Compound & Case & Method & Remark & ¹⁷O NMR quadrupolar coupling parameter C_Q [MHz] \\
\hline
a-InGaZnO4 & O atom (bonded to 2 In, 1 Ga and 1 Zn; to 3 In, 1 Ga and 1 Zn without the defect; 2.33 Å from the defect) at an O vacancy (charge +2; the missing O was bonded to 3 In and 1 Ga; nearest metals Ga at 2.1 Å, In at 2.3 Å, In at 2.4 Å, In at 2.5 Å and Zn at 3.1 Å) & HSE06 on r2SCAN geometries & such values missed their lab check; a learned potential made the glass; includes a lasting rearrangement of the glass & -1.88 \\